Formula & Space group & Case & Functional & Remark & Result \\
\hline
Sr2AlNbO6 & Fm-3m & - & BEEF-vdW & - & enthalpy of formation -3.09 eV per atom \\
Sn$_2$FeSrGe & I4mm, No. 107 & - & r2SCAN meta-GGA & - & elastic modulus C$_{13}$ 37.15 GPa; elastic modulus C$_{33}$ 89.96 GPa; elastic modulus C$_{44}$ 19.64 GPa; maximum local spin moment 2.274 μB; Poisson's ratio ν$_H$ in the Hill approximation 0.311; v$_L$ (polycrystal) 3.684 km/s \\
GaSCl & Amm2 & +0.75% biaxial strain in the (001) plane & r2SCAN+D4 & - & hole effective mass m$_h$* harmonically averaged over directions 1.719 m0; strain energy E$_s$ 0.497 meV atom⁻¹; average in-plane stress (σ$_{xx}$ + σ$_{yy}$)/2 (tensile > 0) 0.578 GPa \\
C$_8$H$_{18}$N$_2$O$_4$ & C2/m, No. 12 & at 2 GPa & optB86b-vdW & doubtful & hole effective mass m$_h$* harmonically averaged over directions 3.878 m0 \\